Computed values

We ran r2SCAN meta-GGA on Sc4S2TeSeH4 in #12 and found that its mean Sc-site bond distance (CN = 3) is 2.074 Å.